First-principles data

formula, symmetry, case, theory, remark, result
Se2S, P21, -1.2% biaxial strain in the (001) plane, rev-vdW-DF2, doubtful: it relaxed to a cell whose proportions differ from the given one's by over 8%, average electron effective mass 0.35 m₀
trigonal Mg2SiS4, "P-3m1, No. 164", +2% strain applied along the [11-20] axis, r²SCAN, -, average electron effective mass 0.34 m₀
orthorhombic MnHf4, "Ibam, No. 72", (001)-plane biaxial strain: +0.5%, r²SCAN, -, calculated band-gap energy 0.00 eV
A15 AuNb3, -, -, HSE, -, formation energy -0.10 eV atom⁻¹
Ba2CdSn2O7, I4/mmm, at 10 GPa, r²SCAN, -, cell volume per atom 13.9 Å³/atom
cubic Li, "Fm-3m, No. 225", -, HSE, -, electronic density of states near the Fermi level (within about 0.2 eV) 0.415 states/eV per atom; Fermi-surface average of v_F 9.631 10⁵ m/s; E − E_bcc -7.10 meV per atom
monoclinic Ni8As2P, "C2/m, No. 12", (001)-plane biaxial strain: -1.6%, r²SCAN, -, longest P–neighbour distance in the first coordination sphere 2.288 Å; strain component in the direction normal to (001) 1.981 %
GdOH, R-3m, +1.5% biaxial strain in the (0001) plane, MACE-MPA-0 (machine-learned potential), -, total energy per atom referenced to zero strain 3.862 meV per atom; direction-averaged in-plane stress σ_ip (positive for tension) 3.055 GPa
rhombohedral PdCo4, "R-3m, No. 166", spin polarization neglected, GGA-PBEsol, -, calculated band-gap energy 0.00 eV
rhombohedral Bi8Te3, "R-3m, No. 166", -, GFN1-xTB (tight binding), -, cell volume per atom 32.4 Å³/atom
Ti4GaC3, P63/mmc, -2% biaxial strain in the (0001) plane, GGA-PBEsol, -, electronic density of states near the Fermi level (within about 0.4 eV) 0.275 states/eV per atom; total energy per atom referenced to zero strain 13.91 meV per atom; direction-averaged in-plane stress σ_ip (positive for tension) -9.790 GPa
Li2HgGeS2Se2, Fmm2, +1% biaxial strain in the (001) plane, LDA, doubtful, hole effective mass (harmonic mean over directions) 1.072 m₀
monoclinic Cd2MgTe3, "Cc, No. 9", -0.5% strain applied along the [010] axis, MN12-SX, -, calculated minimum direct energy gap 2.078 eV
tetragonal NiPd2, "I4/mmm, No. 139", AFM stacking of FM (101) layers, GGA-PBEsol, -, D_calc 11.34 g/cm^3; average nearest-neighbor distance ⟨d_NN⟩ 2.566 Å
hexagonal Ag2Sr2PSb, "P-6m2, No. 187", -, GGA-PBEsol, -, B_0 54 GPa
rhombohedral Sn4TeS7, "R3m, No. 160", -, r2SCAN+rVV10, -, formation energy -0.20 eV atom⁻¹